First-principles data

hydrated C7H5O3⁻ ion in solution, singlet, protonated at phenolic O; ligand, in any protonation state: salicylate
functional: B3LYP-D4/C-PCM with no outer waters
internuclear distance between the most positively charged H and the O bonded to it: 1.016 Å
zero-point energy (ZPE): 280.1 kJ mol⁻¹

TaPd (space group P4/nmm, No. 129), r2SCAN lattice parameters and atomic positions
functional: LAK + Boltzmann transport with a constant mean free path
remark: the same calculation in r2SCAN missed its lab check; a component's sign depends on the scattering that is assumed; so anisotropic that a polycrystal's value can lie far from the mean
ordinary RH (B ∥ a, B → 0, 295 K): 1.28 ×10⁻¹⁰ m³/C
ordinary part of the weak-field Hall coefficient at 295 K for H//c (RH < 0 if electron-like): 0.089 ×10⁻¹⁰ m³/C
direction-averaged ordinary low-field Hall coefficient RH at 295 K (negative for electrons): 0.883 ×10⁻¹⁰ m³/C

gas-phase reaction [Cd(NH2)2]2 → 2 Cd(NH2)2
functional: PBE0-D3(BJ)
remark: not checked against measurements
dissociation enthalpy at 298 K: 117.9 kJ mol⁻¹
ΔrS(298 K, 1 bar): 174 J/(mol K)

InGaZnO4 (space group P2/m, No. 10), tin at the indium position neighboring a zinc vacancy defect (SnIn–VZn), Ga and Zn ordered in rows, charge 0, spin 1/2, on the In site with 6 O at a mean 2.19 Å, about C1 symmetry, nucleus: Ga with 5 O at 1.86 to 2.17 Å, 1.89 Å from the atom with the most spin
functional: HSE06
remark: this charge is never the stable one; the isotropic part lacks core polarization
principal value of A(⁶⁹Ga) closest to zero: -97.2 MHz
intermediate-magnitude principal value of the ⁶⁹Ga hyperfine tensor: -99.1 MHz
principal value of A(⁶⁹Ga) with the greatest magnitude: -101 MHz

H/Si(100), coverage 5.1 H nm⁻², adsorbed on the clean p(2×2) buckled-dimer reconstruction, removal of one surface atom as SiH2(g), in-plane supercell area: 1.18 nm2
functional: HSE06//r²SCAN+rVV10
remark: not checked against measurements; an upper bound
lowest removal energy found among the sites, with any ligands supplied by the surface: 6.47 eV

LuRe2 (space group P6_3/mmc, No. 194), r2SCAN lattice parameters and atomic positions
functional: HSE06
ballistic conductance per unit area across the (0001) plane: 0.600 ×10¹⁵ S/m²
ballistic conductance per unit area across the (10-10) plane: 0.482 ×10¹⁵ S/m²
ballistic conductance per unit area across the (11-20) plane: 0.494 ×10¹⁵ S/m²
ballistic conductance per unit area across the (10-11) plane: 0.542 ×10¹⁵ S/m²

interstitial Cl in a stack of amorphous Al2O3 between Mo(110) electrodes with 6.2 more O per nm², 2.2 Å from the electrode's outer plane at interface 1, 8.9×10¹³ per cm²
functional: HSE06
remark: one site in one model; includes another atom's leaving its site; not checked against measurements
formation energy at the metal gate Fermi level, chemical potential from Cl2 molecules: -1.16 eV

α-cristobalite SiO2(101) with 4.9 Q3 silanols (single Si-OH) per nm², reaction O-HfCl3* + H2 → O-HfHCl2* + HCl (co-reactant's ligand exchange; following O-H* + HfCl4 → O-HfCl3* + HCl; the grafted Hf is bonded to one O and one OH of the surface), 1.63 nm² simulation cell
functional: RPBE//r²SCAN+rVV10
remark: not checked against measurements
precursor-state adsorption energy before reaction (negative = bound): 0.01 eV
E_rxn (separated products vs. separated reactants): 1.66 eV
product-complex energy relative to the separated reactants (products adsorbed, not yet desorbed): 1.55 eV
energy needed to release the adsorbed product into the gas phase: 0.11 eV

the reaction MoH2Cp2* + H* → MoH2(Cp)* + CpH* on Si-terminated Mo3Si(110)
functional: harmonic transition-state theory on RPBE//rev-vdW-DF2
remark: the saddle is only one stage's, and another may be higher; DFT didn't follow the whole path
base-10 logarithm of the per-site forward rate constant in s⁻¹ at 200 °C and unit coverages: 5.7
base-10 logarithm of the per-site forward rate constant in s⁻¹ at 300 °C and unit coverages: 7.0
base-10 logarithm of the per-site forward rate constant in s⁻¹ at 400 °C and unit coverages: 7.9
log10 of the backward rate constant in site⁻¹ s⁻¹ at 300 °C and unit coverages: -5.3

charge-compensated Gd/Ce co-doped polar orthorhombic HfO2 (Pca2_1) with Gd on 12.5% and Ce on 6.25% of cation sites and vacancies on 3.12% of O sites, fully relaxed, one Hf26Gd4Ce2O62 SQS, uniform switching through the tetragonal P4_2/nmc structure
functional: r²SCAN+rVV10
remark: not checked against measurements; the polar phase is strongly distorted; the tetragonal structure is distorted; the reversed state isn't stable
barrier height to the tetragonal (t) phase: 14.7 meV per formula unit

pristine TiN(100) compared to amorphous Si3N4 bearing NH2 (4.3 nm⁻²) and NH (4.3 nm⁻²), initial uptake of RuO4 after the inhibitor trimethoxy(propyl)silane (100 Pa; a full layer wherever it stays), precursor supplied at 10 Pa
functional: transition-state theory on r²SCAN+rVV10 (no better than guessing on published processes)
remark: this method missed its lab check on sticking probabilities; first steps on ideal surfaces, not a film's selectivity; one patch of a glass that a learned potential made; the limits are for a further step that takes 1 s or no time; the slab has a lower form; this approach missed its lab check on selectivity
lower bound of log10 of the TiN(100)-to-Si3N4 uptake-rate ratio at 150 °C: 7.5
lower bound of log10 of the TiN(100)-to-Si3N4 uptake-rate ratio at 250 °C: 6.9
lower bound of log10 of the TiN(100)-to-Si3N4 uptake-rate ratio at 350 °C: 6.4
upper limit of log10 of the uptake rate on TiN(100) over that on Si3N4 at 150 °C: 10.4
upper limit of log10 of the uptake rate on TiN(100) over that on Si3N4 at 250 °C: 9.2
upper limit of log10 of the uptake rate on TiN(100) over that on Si3N4 at 350 °C: 8.4

gas-phase dissociative ionization e⁻ + Ni(EtCp)(OH) → Ni(EtCp)⁺ + OH + 2 e⁻
functional: PBE0-D3(BJ)//ωB97X-D3(BJ)
remark: not checked against measurements; a ground state's spin is unsure
Eth (thermochemical, 0 K): 10.61 eV

Ni2Si (space group Pnma, No. 62), off-center F on the Ni site, 4c nickel site, first neighbor a silicon atom 2.29 Å away
functional: LAK + defect scattering theory
remark: not checked against measurements
direction-averaged residual resistivity per atomic percent in the dilute limit: 25.4 μΩ cm per at.%

anatase TiO2 with 1 Si for Ti in 8 formula units, (001) film at -2% biaxial strain, space group P-42m
functional: DD-PBE0 on r²SCAN+rVV10 geometries
remark: not checked against measurements; its symmetry isn't settled
computed band gap: 3.39 eV

thermal ALD of Ru on Ru(0001) from Ru(Me-amd)2(CO)2, then NH3, then H2, doses: 10 Pa for 2 s then 100 Pa for 10 s then 100 Pa for 10 s, with 5 s purges, Me-amd: N,N'-dimethylacetamidinate
functional: a mean-field microkinetic model on RPBE//rev-vdW-DF2 (worse than guessing on published processes)
remark: this model missed its lab check; the model has no sink for the precursor's carbon, so any that stays limits growth; no growth of Ru; that may be false, as this functional puts deposition too far uphill
net per-cycle Ru growth at 100 °C: 0.00 atoms/nm²
net per-cycle Ru growth at 200 °C: 0.00 atoms/nm²
net per-cycle Ru growth at 300 °C: 0.00 atoms/nm²
net per-cycle Ru growth at 400 °C: 0.00 atoms/nm²

F-containing a-Al2O3 with 5.4 HF/nm² adsorbed (rearranged structure), removal of one surface atom as H2O(g), in-plane supercell area: 1.11 nm2
functional: r²SCAN+rVV10
remark: not checked against measurements; a rebuilt layer, which a real surface needn't reach; an upper bound; one patch of a glass that a learned potential made
lowest removal energy found among the sites, with any ligands supplied by the surface: 1.04 eV